DFT results

PBEsol+DMFT run on 1T-VSe2 in P-3m1, Sn substituting for V, 1 in 9 (remark: not the ground state) finished: max. long-lived d moment (PM state) = 0.585 μB, highest instantaneous on-site magnetic moment of the d electrons = 1.964 μB
PBEsol+DMFT run on PtFe₄Mo in #216, V_{Mo}×, 24-atom cell finished: max. long-lived d moment (PM state) = 1.718 μB, highest instantaneous on-site magnetic moment of the d electrons = 2.337 μB
PBEsol+DMFT run on Fe₃Mg₂P in #166, V_{P}×, 24-atom cell (remark: not the ground state) finished: max. long-lived d moment (PM state) = 1.825 μB, highest instantaneous on-site magnetic moment of the d electrons = 2.331 μB
PBEsol+DMFT run on TiNb2Ge6 in C222, (001) surface, 6.8 Å film finished: max. long-lived d moment (PM state) = 0.209 μB, highest instantaneous on-site magnetic moment of the d electrons = 1.776 μB, quasiparticle mass enhancement 1/Z = 1.118
PBEsol+DMFT run on Co₂FeGe₂ in #51, Sb_{Ge} (9-fold site), 25% Sb finished: max. long-lived d moment (PM state) = 2.003 μB, highest instantaneous on-site magnetic moment of the d electrons = 2.398 μB
PBEsol+DMFT run on CoLaGeN in #129 finished: max. long-lived d moment (PM state) = 0.177 μB, highest instantaneous on-site magnetic moment of the d electrons = 1.400 μB, quasiparticle mass enhancement 1/Z = 1.290
PBEsol+DMFT run on MoLa₄SeS₂Te₈ in #8 finished: max. long-lived d moment (PM state) = 1.128 μB, highest instantaneous on-site magnetic moment of the d electrons = 2.084 μB
PBEsol+DMFT run on zinc-blende beryllium selenide, Cr_{Be}, 1 in 27 finished: max. long-lived d moment (PM state) = 3.883 μB, highest instantaneous on-site magnetic moment of the d electrons = 3.955 μB
PBEsol+DMFT run on Cu₂Ca₃O₅ in #71, (010) facet, 3.8 Å film finished: max. long-lived d moment (PM state) = 0.793 μB, highest instantaneous on-site magnetic moment of the d electrons = 0.924 μB
PBEsol+DMFT run on MoV₆Ge in #200 finished: max. long-lived d moment (PM state) = 0.177 μB, highest instantaneous on-site magnetic moment of the d electrons = 1.882 μB, quasiparticle mass enhancement 1/Z = 1.244
PBEsol+DMFT run on NiRh₂Mg in #119 finished: max. long-lived d moment (PM state) = 0.154 μB, highest instantaneous on-site magnetic moment of the d electrons = 1.178 μB
PBEsol+DMFT run on Ga₃Co₇ in #12, (010) facet, 4.0 Å film finished: max. long-lived d moment (PM state) = 1.614 μB, highest instantaneous on-site magnetic moment of the d electrons = 1.880 μB
PBEsol+DMFT run on HgNi₅ in #65 finished: max. long-lived d moment (PM state) = 0.312 μB, highest instantaneous on-site magnetic moment of the d electrons = 1.017 μB, quasiparticle mass enhancement 1/Z = 2.303
PBEsol+DMFT run on Co₅Rh₃Ir₂ in #156 finished: max. long-lived d moment (PM state) = 1.022 μB, highest instantaneous on-site magnetic moment of the d electrons = 1.738 μB
PBEsol+DMFT run on wolframite-type indium orthovanadate in #13 finished: max. long-lived d moment (PM state) = 0.061 μB, highest instantaneous on-site magnetic moment of the d electrons = 1.454 μB
PBEsol+DMFT run on Al₄Cu₃Co in #123 finished: max. long-lived d moment (PM state) = 0.267 μB, highest instantaneous on-site magnetic moment of the d electrons = 1.312 μB
PBEsol+DMFT run on NiCoSrP₂ in #119, (100) facet, 5.7 Å film finished: max. long-lived d moment (PM state) = 0.204 μB, highest instantaneous on-site magnetic moment of the d electrons = 1.404 μB, quasiparticle mass enhancement 1/Z = 1.226
PBEsol+DMFT run on Fe4CoB2Si in Fmmm, P substituting for B, 1 in 8 finished: max. long-lived d moment (PM state) = 1.072 μB, highest instantaneous on-site magnetic moment of the d electrons = 1.984 μB
PBEsol+DMFT run on MoTaN₂ in #164, (112̄0) facet, 4.3 Å film finished: max. long-lived d moment (PM state) = 0.273 μB, highest instantaneous on-site magnetic moment of the d electrons = 1.764 μB, quasiparticle mass enhancement 1/Z = 1.162
PBEsol+DMFT run on SnNi₂Zr₂ in #136, (100) facet, 7.0 Å film finished: max. long-lived d moment (PM state) = 0.066 μB, highest instantaneous on-site magnetic moment of the d electrons = 1.052 μB, quasiparticle mass enhancement 1/Z = 1.100
PBEsol+DMFT run on Pd₈Nb in #139 finished: max. long-lived d moment (PM state) = 0.066 μB, highest instantaneous on-site magnetic moment of the d electrons = 1.734 μB, quasiparticle mass enhancement 1/Z = 1.100
PBEsol+DMFT run on Ni₅Co₄Fe₃ in #10 finished: max. long-lived d moment (PM state) = 2.318 μB, highest instantaneous on-site magnetic moment of the d electrons = 2.624 μB
PBEsol+DMFT run on TaCr₃Cu₂S₈ in #10 (remark: not the ground state) finished: max. long-lived d moment (PM state) = 2.921 μB, highest instantaneous on-site magnetic moment of the d electrons = 3.189 μB
PBEsol+DMFT run on D022 NbAl3 in I4/mmm, Bi substituting for Nb, 1 in 9 finished: max. long-lived d moment (PM state) = 0.081 μB, highest instantaneous on-site magnetic moment of the d electrons = 1.726 μB
PBEsol+DMFT run on ScRhGe in Pnma finished: max. long-lived d moment (PM state) = 0.007 μB, highest instantaneous on-site magnetic moment of the d electrons = 1.192 μB, quasiparticle mass enhancement 1/Z = 1.034
PBEsol+DMFT run on ZnCoIrZr in #216, Pt_{Ir}, 1 in 8 finished: max. long-lived d moment (PM state) = 0.292 μB, highest instantaneous on-site magnetic moment of the d electrons = 1.458 μB
PBEsol+DMFT run on YCu7O12 in Im-3, neutral Cu vacancy (6-fold site), 40-atom cell finished: max. long-lived d moment (PM state) = 0.173 μB, highest instantaneous on-site magnetic moment of the d electrons = 0.995 μB
PBEsol+DMFT run on Co₄FeTa in #216, Sc_{Ta}, 1 in 4 finished: max. long-lived d moment (PM state) = 2.521 μB, highest instantaneous on-site magnetic moment of the d electrons = 2.749 μB
PBEsol+DMFT run on CrAsSe in P213, neutral H interstitial, 24-atom cell finished: max. long-lived d moment (PM state) = 3.352 μB, highest instantaneous on-site magnetic moment of the d electrons = 3.558 μB
PBEsol+DMFT run on B19 TiAu in Pmma, Hf substituting for Ti, 1 in 16 finished: max. long-lived d moment (PM state) = 0.663 μB, highest instantaneous on-site magnetic moment of the d electrons = 1.765 μB
PBEsol+DMFT run on CoPdO₂ delafossite, Rh_{Pd}, 25% Rh finished: max. long-lived d moment (PM state) = 0.554 μB, highest instantaneous on-site magnetic moment of the d electrons = 1.416 μB
PBEsol+DMFT run on PtPd4Ni4 in I4/mmm, (110) surface, 11.3 Å film finished: max. long-lived d moment (PM state) = 0.746 μB, highest instantaneous on-site magnetic moment of the d electrons = 1.060 μB, quasiparticle mass enhancement 1/Z = 2.388